Simulation summary

[PET-OMAD-S (machine-learned potential)] ordered Cs1.5Rb1.5Bi (P3m1), ε_biax = +1.6% in the (0001) plane: volume per atom = 53.9 Å³/atom
[vdW-DF-cx] CaLa2HfO6 (R-3): volume per atom = 14.5 Å³/atom